Simulation summary

| Formula | System | Functional | Remark | Bond length Cl-W [Å] | Height above the adsorbate-free surface's top heavy atom [Å] |
|---|---|---|---|---|---|
| bare alpha-Al2O3 (0001) | Cl atom (in Cl2OW; bonded to W) of reacted WOCl4 (split into Cl2OW (on Al and O) and 2 × Cl (on Al)), coverage 0.73 per nm² | r2SCAN+rVV10 | other products may be lower | 2.24 | 4.1 |